DFT results

Compound, Space group, Case, Functional, Remark, Net spin on the atom (in its Voronoi cell) [electrons], Net s spin on the atom (in its PAW sphere) [electrons], Net p spin on the atom (in its PAW sphere) [electrons], Net d spin on the atom (in its PAW sphere) [electrons]
diamond cubic Si, #227, "Au at a substitutional site next to vanadium at an interstitial site, charge +1, spin 1/2, about C2v symmetry, nucleus: V with 9 Si at 2.43 to 2.77 Å and 1 Au at 2.75 Å, part of the defect and with the most spin", HSE06, the ground state is unsure; may be spin-contaminated, 2.245, 0.019, 0.021, 2.059